DFT results

formula & symmetry & theory & bulk elastic modulus [GPa] \\
\hline
α-Rb2Te & - & r²SCAN+rVV10 & 13 \\
Zr2CoRh intermetallic & P21/m, No. 11 & r2SCAN & 145 \\
YHfTiIr2 intermetallic & I-4m2, No. 119 & r2SCAN & 151 \\
barium gold germanide BaAu4Ge2 & C2/m, No. 12 & r2SCAN & 72 \\